Simulation summary

Formula  Case  Theory  Remark  NQCC C_Q for ²H [MHz]  Quadrupolar asymmetry parameter η_Q
InGaZnO4 in the amorphous state  H atom (of a hydroxyl; nearest O at 0.992 and 1.77 Å; its O has Ga at 1.88 Å (which has 4 O), Zn at 2.06 Å (5 O)) at interstitial H (charge +1; as a hydroxyl; nearest metals Zn at 2.3 Å, Ga at 2.4 Å, Zn at 2.8 Å, In at 3.0 Å and Ga at 3.1 Å)  r²SCAN  such values missed their lab check, which had only other elements; a learned potential made the glass; the structure isn't a minimum in HSE06; includes a lasting rearrangement of the glass  0.218  0.03